First-principles data

CuInAl4Se8 in C2 by r2SCAN -> elastic tensor component C44 35.3 GPa, elastic tensor component C55 16.3 GPa, elastic tensor component C66 35.3 GPa, elastic tensor component C15 0.9 GPa, elastic tensor component C25 -0.1 GPa, elastic tensor component C35 -1.1 GPa
LaYO2(O2) in Cm, no. 8 by r2SCAN -> root-mean-square displacement of La along one axis at 0 K 0.031 Å, root-mean-square displacement of Y along one axis at 0 K 0.035 Å, root-mean-square displacement of O along one axis at 0 K 0.058 Å